rev-vdW-DF2 gives ordered In0.5Ga0.5Se (space group R3m, rhombohedral) (uniaxial strain ∥ [1-100]: +4.5%, transverse dimensions constant) a lowest optical phonon at the zone centre (negative if imaginary) of 42.68 cm⁻¹.

PBE gives Al2Co4NbTi (space group P-4m2, tetragonal) (+1% (001) biaxial strain) an energy relative to the unstrained cell of 1.886 meV/atom and a mean in-plane stress, positive in tension of 2.507 GPa.